Simulation summary

ordered Nb0.5Ta0.5Si (P4/mmm)
functional: PET-OMat-S (machine-learned potential)
shear modulus (Hill average): 42.24 GPa
Young's modulus (Hill average): 115.5 GPa
elastic constant C11: 201.4 GPa
elastic constant C12: 171.9 GPa
elastic constant C13: 57.62 GPa
elastic constant C33: 323.9 GPa

CsGeBrI2 (P4/mmm), at the lattice parameters of CsGeClI2
functional: rev-vdW-DF2
shear modulus (Hill average): 14.24 GPa
Young's modulus (Hill average): 36.12 GPa
elastic constant C11: 50.12 GPa
elastic constant C12: 6.10 GPa
elastic constant C13: 13.10 GPa
elastic constant C33: 75.17 GPa

ordered Hg0.5Zn0.5S (P3m1)
functional: Stillinger-Weber (force field)
shear modulus (Hill average): 28.10 GPa
Young's modulus (Hill average): 76.09 GPa
elastic constant C11: 130.3 GPa
elastic constant C12: 67.37 GPa
elastic constant C13: 63.93 GPa
elastic constant C33: 130.1 GPa

As2TaNb3Ge4Sb2 (I4mm)
functional: SevenNet-l3i5 (machine-learned potential)
shear modulus (Hill average): 63.34 GPa
Young's modulus (Hill average): 166.9 GPa
elastic constant C11: 279.6 GPa
elastic constant C12: 85.19 GPa
elastic constant C13: 106.1 GPa
elastic constant C33: 221.5 GPa